{"formula": "BaMgAu", "sg": "P4/nmm", "case": "(101) surface, 11.9 Å film", "xc": "HSE06", "remark": "doubtful: it includes the strain energy of another functional's geometry", "surface energy [J/m²]": 0.61}